Calculated properties

## aqueous-phase scission of the tungsten–oxygen bond in WO2(OH)-OWO2OH (a molecular model for WO3) by the F⁻ ion, 1 supplementary explicit water, [etchant] 1 mol/L, the new group coordinating to the metal as the first step
LC-ωPBE-D3(BJ)/SMD//B3LYP-D4 results
remark: this method missed its lab check; in ωB97M-V/SMD it lies below a neighboring minimum, so is no barrier from that side; includes the metal's uptake of water; the metal may hold too few waters; with so few waters the separated reactants lie too high, so the etchant seems too reactive; forms with a further bridge, which can be much lower, were left out
Gibbs energy of the second transition state relative to the separated reactants (W-O forms, W-O breaks and H transfer, 25 °C): -59.9 kJ/mol

## Si–H cleavage of SiH2(OH)-H by F⁻ (in water), extra explicit waters: 3, etchant: 1 M, mechanism: associative
ωB97M-V/C-PCM//B3LYP-D4 results
remark: this method missed its lab check; no saddle was found, so a constrained structure stands in for it; in ωB97M-V/SMD it lies below a neighboring minimum, so is no barrier from that side
Gibbs energy of the second transition state relative to the separated reactants (Si-H breaks, 25 °C): 68.1 kJ/mol

## Sn-N bond-breaking reaction in wet etching of an oxidized tin nitride surface (modeled as the cluster Sn(OH)3-NHSn(OH)3) by aqueous HF2⁻, microsolvated by 3 extra waters, 1 mol/L etchant, metal binds the entering ligand first
ωB97M-V/SMD//B3LYP-D4 results
remark: this method missed its lab check; includes the metal's uptake of water; the metal may hold too few waters; forms with a further bridge, which can be much lower, were left out
Gibbs energy of the second transition state relative to the separated reactants (Sn-F forms and H transfer, 25 °C): -101.2 kJ/mol
Gibbs energy of the second intermediate relative to the separated reactants (with the bond whole and a new group other than water on the metal, 25 °C): -158.2 kJ/mol

## the aqueous cleavage of the Sn-O bond of Sn(CH3)(OH)2-OSn(OH)2CH3 (a cluster model of a tin-oxo resist) by oxalic acid, 3 further explicit waters, etchant at 1 mol/L, a path on which the metal first binds the new group
r2SCAN-D4/SMD//B3LYP-D4 results
remark: this method missed its lab check; the vibrations don't confirm a saddle; includes the metal's uptake of water; the metal may hold too few waters; forms with a further bridge, which can be much lower, were left out
Gibbs energy of the second transition state relative to the separated reactants (Sn-O forms, 25 °C): -52.1 kJ/mol

## the aqueous cleavage of the Si-O bond of Si(OH)3-OB(OH)3⁻ (a cluster model of borosilicate glass) by HF with H3PO4, 3 further explicit waters, etchant at 1 mol/L, its parts already together, associative path
r2SCAN-D4/SMD//B3LYP-D4 results
remark: this method missed its lab check; in ωB97M-V/SMD it lies below a neighboring minimum, so is no barrier from that side
Gibbs energy of the second transition state relative to the separated reactants (H transfer, 25 °C): -3.9 kJ/mol

## the aqueous cleavage of the In-O bond of In(OH)F(H2O)-OIn(OH)2(H2O) (a cluster model of In2O3) by HF with H3O⁺, 3 further explicit waters, etchant at 1 mol/L, its parts already together, a path on which the metal first binds the new group
PBE0-D3(BJ)/SMD//B3LYP-D4 results
remark: this method missed its lab check; a structure keeps a stray imaginary mode; includes the metal's uptake of water; the metal may hold too few waters; forms with a further bridge, which can be much lower, were left out
Gibbs energy of the second transition state relative to the separated reactants (In-O forms and In-O breaks, 25 °C): -72.4 kJ/mol

## the aqueous cleavage of the B-O bond of B(OH)2-OSi(OH)3 (a cluster model of borosilicate glass) by acid hydrolysis with H3O⁺, 4 further explicit waters, etchant at 1 mol/L, associative path
PBE0-D3(BJ)/SMD//B3LYP-D4 results
remark: this method missed its lab check; in ωB97M-V/SMD it lies below a neighboring minimum, so is no barrier from that side; probably too high, as the hydronium must stay beside the bond
Gibbs energy of the second transition state relative to the separated reactants (H transfer, 25 °C): 56.6 kJ/mol

## the aqueous cleavage of the Sc-O bond of Sc(OH)2(H2O)-OSc(OH)2(H2O) (a cluster model of Sc2O3) by H2O2 (keeping its O-O bond), 3 further explicit waters, etchant at 1 mol/L, a path on which the metal first binds the new group
ωB97M-V/SMD//B3LYP-D4 results
remark: this method missed its lab check; in ωB97M-V/SMD it lies below a neighboring minimum, so is no barrier from that side; includes the metal's uptake of water; the metal may hold too few waters; forms with a further bridge, which can be much lower, were left out
Gibbs energy of the second transition state relative to the separated reactants (H transfer, 25 °C): -86.1 kJ/mol

## the aqueous cleavage of the In-As bond of In(OH)2(H2O)-AsH2 (a cluster model of InAs) by acid hydrolysis with H3O⁺, 6 further explicit waters, etchant at 1 mol/L, hydrolysis
r2SCAN-D4/SMD//B3LYP-D4 results
remark: this method missed its lab check; the vibrations don't confirm a saddle; includes the metal's uptake of water; the metal may hold too few waters
Gibbs energy of the second transition state relative to the separated reactants (In-As breaks, 25 °C): 2.0 kJ/mol

## the aqueous cleavage of the Ga-Sb bond of GaCl2(H2O)-SbH2 (a cluster model of GaSb) by water, 3 further explicit waters, in pure water, hydrolysis
ωB97M-V/C-PCM//B3LYP-D4 results
remark: this method missed its lab check; no saddle was found, so a constrained structure stands in for it; includes the metal's uptake of water; the metal may hold too few waters
Gibbs energy of the second transition state relative to the separated reactants (Ga-Sb breaks, 25 °C): 55.9 kJ/mol

## reaction of the HF2⁻ anion with SiH2(GeH3)–GeH3 (model compound for SiGe) that cleaves the Si–Ge linkage in water, extra explicit waters: 6, etchant: 1 M, mechanism: associative
r2SCAN-D4/SMD//B3LYP-D4 results
remark: this method missed its lab check; no saddle was found, so a constrained structure stands in for it
Gibbs energy of the second transition state relative to the separated reactants (Si-Ge breaks, 25 °C): 87.6 kJ/mol
Gibbs energy of the third transition state relative to the separated reactants (Si-F forms and H transfer, 25 °C): 90.2 kJ/mol

## aqueous cleavage of the Si-O bond of Si-OH at a corner of the cage Si4O6, whose other corners bear H (a cluster model of SiO2) by water, neat H₂O, associative path, 3 added explicit H₂O
ωB97M-V/C-PCM//B3LYP-D4 results
remark: this method missed its lab check; in ωB97M-V/SMD it lies below a neighboring minimum, so is no barrier from that side
Gibbs energy of the second transition state relative to the separated reactants (H transfer, 25 °C): 46.7 kJ/mol
Gibbs energy of the third transition state relative to the separated reactants (H transfer, 25 °C): 47.5 kJ/mol